1. ZnGePAs(010) surface (space group Cc, #9), 3.9 Å thick: hybrid DFT (HSE06) ionization energy 5.99 eV
2. Sr4HgPb2(10-11) surface (space group R-3m, #166), 9.6 Å thick: DFT-PBEsol work function 2.90 eV
3. Mg3CdO4 (space group Pmn2_1, #31), Sb atom occupying a Mg lattice site (SbMg) (site 1 of 2), 1 out of 12: DFT (r2SCAN) calculated widest gap near the Fermi level 1.805 eV, calculated gap between filled and empty levels 0.000 eV
4. Heusler TiCo2Al (space group Fm-3m), Mo substituting for Ti, 1 in 8: r²SCAN+rVV10 substitution energy 1.30 eV
5. MgZn6S7 (space group R3m, #160): DFT (r2SCAN) lattice constant a 3.834 Å, lattice constant c 65.99 Å
6. Zr2Ni2Sb, slab model of the (100) surface, thickness t ≈ 10 Å (ordered-cell indices), Co substitution at the outermost Ni sites: DFT (r2SCAN) work function 3.48 eV
7. AlB2-type NbB2 (space group P6/mmm, #191), Cd atom occupying a Nb lattice site (CdNb), 1 out of 8: DFT (r2SCAN) substitution energy 5.06 eV
8. Ni6Zn2Ge, slab model of the (10-10) surface, thickness: approx. 12 Å, indexing: ordered cell: DFT-PBEsol lattice constant a 2.562 Å, lattice constant b 6.760 Å, mean distance to the nearest neighbour 2.395 Å, height between the outermost atoms 9.903 Å
9. Pd13Ni2 (space group P-1, #2), neutral Pd-on-Ni antisite defect (PdNi), 30-atom simulation cell, Ni-rich chemical potentials: DFT (r2SCAN) formation energy -0.01 eV
10. ZrVRh6 (space group P4/mmm, #123), Mo atom occupying a vanadium lattice site (Mo_V), 1 out of 4: DFT (r2SCAN) substitution energy 0.49 eV
11. RuNi (space group P3m1), (11-20) surface, 7.9 Å film: DFT (r2SCAN) work function 4.48 eV
12. Ru2Ir2CuAl3 (space group R-3m, #166): DFT-PBEsol volume 13.1 Å³/atom
13. Zr12Ag2ZnGa (space group Fm-3, #202): BEEF-vdW volume 21.3 Å³/atom
14. Sc5SnBi4 (space group I4/m, #87), Pb atom occupying a Bi lattice site (PbBi), 1 out of 12: DFT-PBEsol substitution energy 1.03 eV
15. In2Ga5Sb7 (space group I-4m2, #119), Hg atom occupying a Ga lattice site (HgGa) (site 2 of 3), 1 out of 10: r²SCAN+D3(BJ) (remark: doubtful) net spin moment of the cell 0.407 μB, largest spin moment on one atom 0.048 μB
16. hexagonal La2O2S (space group P-3m1), (11-20) surface, 6.0 Å film: DFT-PBEsol electron affinity 1.76 eV
17. BaIr2Sn2 (space group I4/mmm), (101) surface, 4.2 Å film: DFT (r2SCAN) surface energy 0.89 J/m2
18. Au3Ag7In2 (space group P3m1, #156), Li atom occupying an Ag lattice site (LiAg) (site 1 of 7), 1 out of 28: DFT (r2SCAN) lattice constant a 3.002 Å, lattice constant c 28.16 Å, mean distance from the doped site to its 12 nearest neighbours 2.959 Å, change in volume per atom -0.201 %
19. HgZnSe2 (space group Pmn2_1, #31): evGW0@r²SCAN calculated widest gap near the Fermi level 0.514 eV, calculated gap between filled and empty levels 0.514 eV
20. GeTe2(110) surface (space group I-42d, #122), 6.2 Å thick: DFT-PBEsol surface energy 0.24 J/m2
21. HgSb2 (space group I4_1/amd, #141): PET-OMat-S (machine-learned potential) formation energy 0.12 eV/atom
22. WAl12 (space group Im-3, #204): AM05 (remark: doubtful) density of states within about 0.4 eV of the Fermi level 0.323 states/eV per atom
23. Ta5Sn(010) surface (space group Cmmm, #65), 13.7 Å thick: DFT-PBEsol surface energy 3.18 J/m2
24. CaLaPt4 (space group F-43m, #216), Pd atom occupying a Pt lattice site (PdPt), 1 out of 16: HSE12 density of states within about 0.4 eV of the Fermi level 0.478 states/eV per atom